Calculated properties

With r2SCAN+SOC, we obtain for the (010) surface of Sr2CaIr (Pnma) (4.8 Å film) a surface energy γ of 0.50 J m⁻².

With vdW-DF2, we obtain for a (010)-oriented monoclinic Pd5Se4 surface (P21/c) (film 9.2 angstroms in thickness) (remark: doubtful: it includes the strain energy of another functional's geometry) a surface energy γ of 0.78 J m⁻².

With r²SCAN, we obtain for a (110)-oriented cubic SnZnCa surface (F-43m) (film 11.7 angstroms in thickness) a surface energy γ of 0.86 J m⁻².

With GGA-PBEsol, we obtain for the (10-10) surface of YSc2Pd4In (R-3m) (5.4 Å film) a surface energy γ of 1.35 J m⁻².

Calculations on a (110)-oriented tetragonal Zn5ZrMg4 surface (P4/mmm) (film 9.1 angstroms in thickness) with PET-OMat-S (machine-learned potential) yield a surface energy γ of 0.79 J m⁻².

With MEAM (force field), we obtain for a (110)-oriented tetragonal Ni3Pd surface (P4/mmm) (film 7.3 angstroms in thickness) a surface energy γ of 1.83 J m⁻².

Calculations on a (11-20)-oriented trigonal In2ZnLa3 surface (P-3m1) (film 8.1 angstroms in thickness) with GGA-PBEsol yield a surface energy γ of 0.86 J m⁻².

Calculations on a (110)-oriented tetragonal CuPt3Co2 surface (P4/mmm) (film 7.6 angstroms in thickness) with r²SCAN (remark: doubtful: it includes the strain energy of another functional's geometry) yield a surface energy γ of 2.11 J m⁻².

With r²SCAN, we obtain for the (10-10) surface of Ca3Pt2In3 (P-62m) (6.4 Å film) a surface energy γ of 0.92 J m⁻².

With GGA-PBEsol, we obtain for a (110)-oriented monoclinic WSb2S surface (C2/m) (film 6.3 angstroms in thickness) a surface energy γ of 1.01 J m⁻².

Calculations on a (11-20)-oriented rhombohedral InZnAsSe surface (R3m) (film 16.7 angstroms in thickness) with HISS (remark: doubtful: it includes the strain energy of another functional's geometry) yield a surface energy γ of 0.48 J m⁻².

With MACE-MPA-0+D3(BJ) (machine-learned potential), we obtain for a (11-20)-oriented rhombohedral ZnSrO2 surface (R-3m) (film 7.6 angstroms in thickness) a surface energy γ of 0.78 J m⁻².

With DFT-LDA, we obtain for a (110)-oriented tetragonal Ir3Sc2Y surface (P4/mmm) (film 9.2 angstroms in thickness) (remark: doubtful: it includes the strain energy of another functional's geometry) a surface energy γ of 2.20 J m⁻².

With r²SCAN, we obtain for a (100)-oriented orthorhombic Ru2BaGe2 surface (Fddd) (film 7.9 angstroms in thickness) a surface energy γ of 1.39 J m⁻².

Calculations on a (10-10)-oriented hexagonal Sn3Pt2Sc3 surface (P-62m) (film 19.3 angstroms in thickness) with r2SCAN+SOC (remark: doubtful: it includes the strain energy of another functional's geometry) yield a surface energy γ of 1.43 J m⁻².

With PET-MAD-S 1.6 (machine-learned potential), we obtain for a (10-10)-oriented rhombohedral Zr3Mg surface (R-3m) (film 9.1 angstroms in thickness) a surface energy γ of 1.53 J m⁻².